{"formula": "YScAl2O6", "sg": "R-3", "xc": "GGA-PBEsol", "average volume per atom [Å³ per atom]": 12}
{"formula": "TaZrCGe", "sg": "P-6m2", "xc": "HSE12s", "average volume per atom [Å³ per atom]": 15}